DFT results

Task: estimate the PBEsol result for Pt2Ag5Au5 (Pmma, No. 51) (periodic 2/2 multilayer).
Answer: electronic DOS in a window of about ±0.4 eV centered on the Fermi energy 0.381 states/eV per atom

Q: What does HSE06 give for B4 MgSe?
A: The calculated VBM–CBM gap is 3.64 eV.
In the lab, MgSe (zincblende, F-43m) shows a band gap of 4.0 eV.

Task: estimate the r2SCAN result for SrCaIr2O6 (C2/m, No. 12) (periodic 2/2 multilayer).
Answer: electronic DOS in a window of about ±0.4 eV centered on the Fermi energy 0.317 states/eV per atom, spin polarisation in the vicinity of the Fermi level -32.81 % and maximum spin magnetic moment on a single atom 0.502 Bohr magnetons

Task: estimate the LDA result for SrCaAg2As2 (P-3m1, No. 164).
Answer: ΔEf -0.86 eV per atom

Task: estimate the rVV10 result for CoNi3Se4 (P-43m).
Answer: ΔEf -0.22 eV per atom

Q: What does HSE06 give for MgAs2 (I4122)?
A: The Voigt–Reuss–Hill shear modulus is 20.29 GPa, the polycrystalline Young's modulus (Hill) is 52.43 GPa, the elastic stiffness coefficient c11 is 50.94 GPa, the elastic stiffness coefficient c12 is 37.35 GPa, the elastic stiffness coefficient c13 is 29.65 GPa and the elastic stiffness coefficient c33 is 89.28 GPa.

Q: What does HSE06 give for CaNiPdGeSi (P4/nmm) (1 + 1 superlattice)?
A: The calculated VBM–CBM gap is 0.00 eV.

Task: estimate the PBEsol+DMFT result for Co4Ni (Immm, No. 71).
Answer: largest long-lived d-shell local moment in the paramagnetic state 0.793 Bohr magnetons, highest instantaneous on-site magnetic moment of the d electrons 1.615 Bohr magnetons and quasiparticle mass renormalisation 2.164